First-principles data

| formula | case | functional | remark | result |
|---|---|---|---|---|
| P_Se in free-standing monolayer 1T-ZrSe<sub>2</sub> | - | HSE06 | such values missed their lab check | (+/-) transition level above the valence band 0.29 eV; (+/-) transition level below the conduction band 0.92 eV; defect level ε(+1/-1) with respect to the vacuum level -5.89 eV |
| the reaction Co(CO)* → Co* + CO* on Co/Si-terminated CoSi(100) precovered with 9.4 SiCl per nm² | 1.17 nm² cell | harmonic transition-state theory on rev-vdW-DF2 | this method missed its lab check on clean surfaces' barriers; the layer rearranges into a higher form than its reference, and a lower one may exist; the barrier may be too high, as the path starts above the reactants' lowest state | log10 of the forward rate constant in s⁻¹ at 200 °C -2.4; log10 of the forward rate constant in s⁻¹ at 300 °C 0.6; log10 of the forward rate constant in s⁻¹ at 400 °C 2.8; log10 k<sub>b</sub> (s⁻¹ per site, unit coverages) at 300 °C 2.6 |
| V_O in a-In<sub>2</sub>O<sub>3</sub> | independent structural model 7 with 180 atoms | HISS + transition-state theory with r2SCAN prefactors | a learned potential made the glass; not checked against measurements; the highest saddle's energy is only estimated; corrected for the glass's own relaxation | effective activation energy of defect diffusion, charge state +2, 100 to 400 °C 1.64 eV; log10 of the frequency factor D<sub>0</sub> for diffusion in cm²/s, charge +2, 100–400 °C -0.5 |
| the reaction MoH2Cp2* → MoH2(Cp)* + (Cp)* on Mo(110) precovered with 11.4 H per nm² | 1.75 nm² cell | optB88-vdW//rev-vdW-DF2 | the same calculation in rev-vdW-DF2 missed its lab check on clean surfaces' barriers; the clean surface was searched harder than the layer; the clean surface's value is doubtful | ΔΔE_TS (covered − clean, each vs. gas phase) 0.95 eV |